Calculated properties

With PBE, we obtain for Al5GaAs4Sb2 (P1) (+2% isotropic strain within the (100) plane) (remark: doubtful) a hole effective mass mh* harmonically averaged over directions of 0.150 m₀.